* hexagonal Ni$_3$Cu(0001) surface [No. 187], terminated by Ni over Ni and Ni and, on the other side, terminated by Cu over Ni: DFT-r2SCAN mean surface energy 1.83 J/m², mean tensile surface stress averaged over directions 2.1 N/m
* triclinic Y$_{11}$Nb$_3$O$_{24}$(12$\bar{1}$) surface [No. 1], terminated by 5 O over 4 O, from the bulk band edges: DFT-r2SCAN ionization potential 6.30 eV